Calculated properties

Compound & Space group & Method & Calculated energy gap [eV] \\
\hline
LiMgGaO3 & Imm2, No. 44 & hybrid DFT (HSE06) & 5.32 \\